First-principles data

Ca_Al at the 180° (21-30) domain wall in wurtzite AlN (stepped IDB* (a kink each 2½ cells), propagating through movement of those kinks, net defect charge -1, one defect in each 82 Å² of wall) was studied in LDA on r2SCAN+rVV10 geometries (remark: not checked against measurements), where its activation energy for motion of an equal area of pristine domain wall equals 0.976 eV. Y_Hf–V_O pair at the 180° (010) DW in polar o-phase HfO2 (Pca2_1) (tetragonal mode preserved across the wall, polar layers in registry, charge state +1, defect pair at (0, 0, 0) and (-0.25, -0.25, 0.25) in the nonpolar parent cell, 3-fold coordinated O site, one pair per 53 Å² of wall, wall motion with O remaining inside its cation tetrahedron) was studied in r2SCAN+rVV10 (remark: not checked against measurements), where its activation energy for motion of an equal area of pristine domain wall equals 0.264 eV. Within LDA on r2SCAN+rVV10 geometries, an interstitial O at the 180° domain wall on (010) in polar orthorhombic (Pca21) Hf0.5Zr0.5O2 (tetragonal pattern preserved, polar layers aligned, layered cation ordering alternating along c, charge state -2, defect at (0, 0, 0.5) in the nonpolar parent cell, one defect per 53 Å² of wall area, wall motion with O remaining inside its cation tetrahedron) (remark: not checked against measurements) is found to have an activation energy for motion of an equal area of pristine domain wall of 0.080 eV. Within PBEsol on r2SCAN+rVV10 geometries, Al_Hf–V_O pair at the 180° (010) DW in polar o-phase HfO2 (Pca2_1) (tetragonal mode preserved across the wall, polar layers in registry, charge state +1, defect pair at (0, 0, 0) and (-0.25, -0.25, -0.25) in the nonpolar parent cell, 3-fold coordinated O site, one pair per 53 Å² of wall, wall motion with O remaining inside its cation tetrahedron) (remark: not checked against measurements) is found to have an activation energy for motion of an equal area of pristine domain wall of 0.234 eV. Within PBEsol on r2SCAN+rVV10 geometries, Nb in place of Ti at the 180° domain wall on (100) in tetragonal PbTiO3 (with a and b clamped to SrTiO3, charge +1, defect at (0.5, 0.5, 0.5) of the non-polar parent's cell, one defect per 145 Å² of wall, wall moving held flat) (remark: not checked against measurements) is found to have an activation energy for motion of an equal area of pristine domain wall of 0.756 eV. La(Hf) substitutional point defect at the 180° domain wall with (010) wall plane in FE orthorhombic Pca2_1 Hf0.5Zr0.5O2 (with the tetragonal pattern kept and the polar layers in register, cations ordered in planes that alternate along c, at +1% biaxial strain across the polar axis, charge -1, defect at (0, 0, 0) of the non-polar parent's cell, one defect per 53 Å² of wall, wall moving with oxygen staying in its cation tetrahedron) was studied in r2SCAN+rVV10 (remark: not checked against measurements), where its activation energy for motion of an equal area of pristine domain wall equals 0.187 eV. Mg in place of Ti paired with a vacancy of O at the 180° domain wall on (100) in tetragonal PbTiO3 (with a and b clamped to SrTiO3, charge 0, defect at (0.5, 0.5, 0.5) and (0.5, 0.5, 0) of the non-polar parent's cell, one defect per 65 Å² of wall, wall moving held flat) was studied in LDA on r2SCAN+rVV10 geometries (remark: not checked against measurements; may not be converged with the cell's length), where its activation energy for motion of an equal area of pristine domain wall equals 0.360 eV. Fe in place of Ti paired with a vacancy of O at the head-to-tail 90° domain wall on (101) in tetragonal PbTiO3 (charge +1, defect at (0.5, 0.5, 0.5) and (0.5, 0.5, 1) of the non-polar parent's cell, one defect per 89 Å² of wall) was studied in r2SCAN on r2SCAN+rVV10 geometries (remark: not checked against measurements; a lower bound), where its activation energy for motion of an equal area of pristine domain wall equals 0.047 eV. N_O at the 180° (100) domain wall in tetragonal PbTiO3 (biaxially clamped to SrTiO3 along a and b, defect charge state -1, located at (0.5, 0.5, 0) of the paraelectric parent cell, periodic wall area 65 Å² per defect, wall moved without bending) was studied in HSE06 on r2SCAN+rVV10 geometries (remark: not checked against measurements; may not be converged with the cell's length), where its activation energy for motion of an equal area of pristine domain wall equals 0.402 eV. Ge_Al at the 180° (10-10) domain wall in wurtzite AlN (IDB* boundary (zigzag), defect carrying charge +1, sheet density of one defect per 185 Å², wall translated with a flat profile) was studied in PBEsol on r2SCAN+rVV10 geometries (remark: not checked against measurements), where its activation energy for motion of an equal area of pristine domain wall equals 5.594 eV. Within r2SCAN+rVV10, W(Hf) substitutional point defect at the 180° domain wall with (010) wall plane in FE orthorhombic Pca2_1 HfO2 (Pbca-like wall, tetragonal mode reversed, polar layers in registry, charge state +2, defect at (0, 0, 0) in the nonpolar parent cell, one defect per 53 Å² of wall, wall motion with O passing through the cation plane) (remark: not checked against measurements) is found to have an activation energy for motion of an equal area of pristine domain wall of 0.826 eV. Gd(Hf) substitutional point defect at the 180° domain wall with (110) wall plane in FE orthorhombic Pca2_1 Hf0.5Zr0.5O2 (with the tetragonal pattern reversed and the polar layers in register, cations ordered in planes that alternate along c, charge -1, defect at (0.5, 0.5, 0) of the non-polar parent's cell, one defect per 74 Å² of wall, wall moving with oxygen crossing the cation plane) was studied in LDA on r2SCAN+rVV10 geometries (remark: not checked against measurements; depends on the cell's width), where its activation energy for motion of an equal area of pristine domain wall equals 0.257 eV. Within r2SCAN on r2SCAN+rVV10 geometries, an Sc_Ga–V_N pair at the 180° domain wall lying in the (21-30) plane of wurtzite GaN (an IDB* broken by a kink at every 2.5 cells, which steps forward by shifting these kinks along, carrying one defect of charge +1 on every 87 Å² of wall, placed at (0.333, 0.667, 0) and (0.333, 0.667, -0.5) in the cell of the non-polar parent) (remark: not checked against measurements) is found to have an activation energy for motion of an equal area of pristine domain wall of 1.135 eV. Within r2SCAN+rVV10, Y(Hf) substitutional point defect at the 180° domain wall with (010) wall plane in FE orthorhombic Pca2_1 Hf0.5Zr0.5O2 (with the tetragonal pattern kept and the polar layers in register, cations ordered in planes that alternate along c, at +1% biaxial strain across the polar axis, charge -1, defect at (0, 0, 0) of the non-polar parent's cell, one defect per 53 Å² of wall, wall moving with oxygen staying in its cation tetrahedron) (remark: not checked against measurements) is found to have an activation energy for motion of an equal area of pristine domain wall of 0.187 eV. Within HSE06 on r2SCAN+rVV10 geometries, Al_Hf–V_O pair at the 180° (010) DW in polar o-phase Hf0.5Zr0.5O2 (Pca2_1) (X_2^- mode changes sign across the DW, polar layers unshifted (locally Pbca), [001] layered cation ordering, q = +1, pair at (0, 0, 0) and (0.25, -0.25, 0.25) in the nonpolar reference cell, O_3c site, 1 pair/53 Å² of DW, DW motion by O shifts across the cation plane) (remark: not checked against measurements) is found to have an activation energy for motion of an equal area of pristine domain wall of 0.849 eV. Within r2SCAN on r2SCAN+rVV10 geometries, O_N at the 180° (11-20) domain wall in wurtzite AlN (armchair-type IDB, defect with net charge +1e, defect coverage of one per 107 Å², planar wall displacement) (remark: not checked against measurements) is found to have an activation energy for motion of an equal area of pristine domain wall of 2.048 eV. an Mg_Al–V_N pair at the 180° domain wall lying in the (10-10) plane of wurtzite AlN (inversion domain boundary of zigzag IDB* type, charge state +2, defect occupying (0.333, 0.667, 0) and (0.333, 0.667, -0.5) in paraelectric-cell coordinates, wall area per defect 93 Å², wall advancing as a flat plane) was studied in HSE06 on r2SCAN+rVV10 geometries (remark: not checked against measurements), where its activation energy for motion of an equal area of pristine domain wall equals 3.071 eV. Within LDA on r2SCAN+rVV10 geometries, Mg_Ga at the 180° (10-10) domain wall in wurtzite GaN (IDB* boundary (zigzag), defect carrying charge -1, sheet density of one defect per 99 Å², wall translated with a flat profile) (remark: not checked against measurements) is found to have an activation energy for motion of an equal area of pristine domain wall of 3.459 eV. Zr in place of Ga at the 180° domain wall on (10-10) in wurtzite GaN (the zigzag inversion boundary IDB*, charge +1, one defect per 99 Å² of wall, wall moving held flat) was studied in PBEsol on r2SCAN+rVV10 geometries (remark: not checked against measurements), where its activation energy for motion of an equal area of pristine domain wall equals 3.305 eV. Sr_Hf–V_O pair at the 180° (100) DW in polar o-phase HfO2 (Pca2_1) (with the tetragonal pattern reversed and the polar layers in register, charge 0, defect at (0, 0, 0) and (0.25, -0.25, 0.25) of the non-polar parent's cell, 3-fold O site, one defect per 51 Å² of wall, wall moving with oxygen crossing the cation plane) was studied in PBEsol on r2SCAN+rVV10 geometries (remark: not checked against measurements), where its activation energy for motion of an equal area of pristine domain wall equals 0.103 eV. Within PBEsol on r2SCAN+rVV10 geometries, Ta(Hf) substitutional point defect at the 180° domain wall with (100) wall plane in FE orthorhombic Pca2_1 Hf0.5Zr0.5O2 (with the tetragonal pattern reversed and the polar layers in register, cations ordered in planes that alternate along c, charge +1, defect at (0, 0, 0) of the non-polar parent's cell, one defect per 51 Å² of wall, wall moving with oxygen crossing the cation plane) (remark: not checked against measurements) is found to have an activation energy for motion of an equal area of pristine domain wall of 0.116 eV. Within PBEsol on r2SCAN+rVV10 geometries, Hf_Nb at the 180° (11-20) DW in R3c-LiNbO3 (Y-type wall, q = -1, defect at (0, 0, 0) in the rhombohedral cell of the paraelectric parent, 82 Å² of wall per defect) (remark: not checked against measurements) is found to have an activation energy for motion of an equal area of pristine domain wall of 0.172 eV. tetragonal PbTiO3 with an oxygen vacancy at a 180° domain wall on the (100) plane (biaxially clamped to SrTiO3 along a and b, defect charge state +2, located at (0, 0.5, 0.5) of the paraelectric parent cell, periodic wall area 65 Å² per defect, wall moved without bending) was studied in PBEsol on r2SCAN+rVV10 geometries (remark: not checked against measurements), where its activation energy for motion of an equal area of pristine domain wall equals 0.317 eV. Within HSE06 on r2SCAN+rVV10 geometries, N(O) substitutional point defect at the 180° domain wall with (010) wall plane in FE orthorhombic Pca2_1 Hf0.5Zr0.5O2 (opposite sign of tetragonal distortion in the two domains, no polar-layer offset, local Pbca structure, cations layered along [001], defect of charge -1 at fractional coordinates (0.25, 0.75, 0.25) of the paraelectric parent, 3-coordinated oxygen site, wall area 53 Å² per defect, oxygen crosses the cation plane as the wall moves) (remark: not checked against measurements) is found to have an activation energy for motion of an equal area of pristine domain wall of 0.849 eV.